First-principles data

K2MgBr4 [I4/mmm] / r²SCAN+rVV10 / average volume per atom: 31.8 Å3/atom
Pt₁₆O₃₁ [No. 6], NM calculation / r²SCAN+rVV10 / average volume per atom: 10.8 Å3/atom
Hg2Tl7 [P-3m1] / r²SCAN+rVV10 / average volume per atom: 28.3 Å3/atom
Cu₂CdSi₃Se₈ [No. 5] / r2SCAN meta-GGA / average volume per atom: 23.9 Å3/atom
Ti₆TeS₁₄ [No. 148] / HSE06+D3 / average volume per atom: 20.6 Å3/atom
MoIrPt7 [Fmm2] / r2SCAN meta-GGA / average volume per atom: 15.1 Å3/atom
ScSbO₄ [No. 18] / r²SCAN+rVV10 / average volume per atom: 11.5 Å3/atom
CoAl₃ [No. 12] / r2SCAN meta-GGA / average volume per atom: 14.2 Å3/atom